According to SCAN, AsCa2MgN in P4/mmm, No. 123 (fixed Ca2MgNSb cell) has a calculated band gap of 0.00 eV.
At the PBEsol+D3(BJ) level, SrLiAs (strontium lithium arsenide) in P63/mmc, No. 194 (remark: without LO-TO splitting) shows a highest zone-center phonon of 417 cm-1.
Experimentally, unstrained SnO (P4/nmm) has a smallest direct gap of 2.27 eV. According to hybrid DFT (HSE06), SnO (tin oxide) in Pmn21, No. 31 (strained +1.2% in shear between [100] and [001]) has a calculated smallest direct gap of 2.771 eV.
At the DFT-PBEsol level, intermetallic LaIrZn in P-6m2, No. 187 (+1.6% uniaxial deformation along [1-100]) shows a density of states within about 0.2 eV of the Fermi level of 0.475 states/eV per atom, a mean Fermi velocity of 4.150 10⁵ m/s, an energy relative to the unstrained cell of 0.139 meV/atom and a uniaxial stress, positive in tension of -0.082 GPa.
According to GFN1-xTB (tight binding), Cu7Te (copper telluride) in Fm-3m, No. 225 has a longitudinal speed of sound in a polycrystal of 3.679 km/s, a transverse speed of sound in a polycrystal of 1.084 km/s and an elastic Debye temperature of 150.6 K.
According to DFT (r2SCAN), TaNO in C2/m has a static dielectric constant of 34.4.
At the DFT-PBEsol level, SeSr3Te2 in P-3m1, No. 164 shows a lowest optical phonon at the zone centre (negative if imaginary) of 66.74 cm⁻¹, a mean electronic relative permittivity of 6.047, a long-wavelength refractive index (mean over directions) of 2.459 and a birefringence (extraordinary less ordinary index) of -0.010.
At the DFT-PBEsol level, intermetallic MnAu2Ga in Fm-3m, No. 225 (+2.4% uniaxial deformation along [110]) (remark: doubtful: the k-mesh, or the interpolation on it, may be too coarse) shows a uniaxial stress, positive in tension of 0.517 GPa.
According to DFT (r2SCAN), ordered In0.5Ga0.5P0.5Sb0.5 in P3m1, No. 156 (fixed InGaAsSb cell) has a mean distance to the nearest neighbour of 2.613 Å and a mean distance from the P site to its 4 nearest neighbours of 2.584 Å.
At the MS0 level, C3NZr4 in P4/mmm, No. 123 shows a volume of 12.8 Å³/atom.
At the PET-MAD-S 1.6+D3(BJ) (machine-learned potential) level, Al2AsBP2 in P3m1, No. 156 ((0001) in-plane biaxial strain of -0.5%) shows a volume of 17.9 Å³/atom.
At the DFT (r2SCAN) level, F4O2Rb2Te in I4/m, No. 87 (-2.4% uniaxial deformation along [001]) shows a lowest optical phonon at the zone centre (negative if imaginary) of 48.48 cm⁻¹, a mean electronic relative permittivity of 2.130, a long-wavelength refractive index (mean over directions) of 1.459 and a birefringence (extraordinary less ordinary index) of 0.042.
According to BEEF-vdW, Sr3Cu2AgAs3 (strontium copper silver arsenide) in R32, No. 155 has a density of states within about 0.4 eV of the Fermi level of 0.190 states/eV per atom and a highest zone-centre vibration of the computed cell of 200.1 cm⁻¹.
At the hybrid DFT (HSE06) level, NbRuSi (niobium ruthenium silicide) in P-6m2, No. 187 (fixed NbRuGe cell) shows a density of states within about 0.2 eV of the Fermi level of 0.384 states/eV per atom and a mean Fermi velocity of 7.010 10⁵ m/s.
According to hybrid DFT (HSE06), ZrS in P4/nmm (-1.6% biaxial strain in the (110) plane) has a density of states within about 0.2 eV of the Fermi level of 0.516 states/eV per atom.
According to DFT-PBEsol, intermetallic Ti5ZnAl4 in P4/mmm, No. 123 has a resistivity at 300 K of 26.8 μΩ cm.